Calculated properties

- Sr2AuP (Fm-3m): PBEsol0 calculated band gap 1.42 eV
- MgTi2Rh3 (P4/mmm): WC calculated band gap 0.00 eV